Crystal & Symmetry & System & Theory & Result \\
\hline
orthorhombic Cu3 Ge1 La4 & #25 & - & GGA-PBEsol & longest distance from La to its first shell of neighbours 3.159 Å \\
orthorhombic Ge5 La1 & #71 & ε_biax = +1.5% in the (100) plane & r²SCAN & longest distance from La to its first shell of neighbours 3.571 Å; strain normal to the (100) plane -0.987 % \\